* amorphous HfO2 surface carrying 6.7 × 10¹⁴ OH/cm², band of the Hf-Cl stretch of Cl bonded to Hf (one mode per cell) at the reacting site after the step O-H* + O-HfCl3* → (O)2HfCl2* + HCl (earlier: HfCl4 binds at O-H and loses Cl as HCl), 1.2 nm² per periodic cell: r²SCAN+rVV10 (remark: one small patch, and a learned potential made the glass; the product may have lower forms) mean length of the stretching bonds 2.421 Å, Cartesian force constant between the bond's two atoms (along the bond) 9.0 eV/Å²
* OH–Si(111) with one OH on every atop site, band of the O-H stretch of OH bonded to Hf and Si (2 modes per cell) at the reacting site after the step O-H* + HfCl4 → O-HfCl3* + HCl, 1.2 nm² per periodic cell: rev-vdW-DF2 (remark: an idealized termination; the product may have lower forms) mean length of the stretching bonds 0.981 Å
* bare Al(111), band of the antisymmetric Mo-C stretch of C bonded to Mo and O (3 modes per cell) at the reacting site after the step Mo(CO)6 → Mo(CO)5* + CO*, 1.1 nm² cell: r²SCAN+rVV10 (remark: the product may have lower forms) mean length of the stretching bonds 2.050 Å, Cartesian force constant between the bond's two atoms (along the bond) 4.5 eV/Å²
* (10-10) surface of AlN with one OH group bonded to each outermost aluminum and one hydrogen atom to each outermost nitrogen, band of the O-H stretch of hydrogen-bonded OH bonded to Al and Hf (one mode per cell) at the reacting site after the step O-H* + HfCl4 → O-HfCl3* + HCl, 0.9 nm² per periodic cell: HSE06-D3(BJ) (remark: the product may have lower forms) mean length of the stretching bonds 0.976 Å